DFT results

r2SCAN+rVV10 gives YTi2Ga4 (I4/mmm) a theoretical band gap of 0.00 eV.
r2SCAN meta-GGA predicts that wolframite-type MgWO4 has an ε_elec from r2SCAN of 4.10.
r2SCAN+rVV10 predicts that Rb2CrSe2 (#72) has a net magnetic moment μ of 0.00 μB/atom.
r2SCAN+D4 gives HfZrN2I2 (#25) (remark: or more) a heaviest principal electron mass of 50 m₀.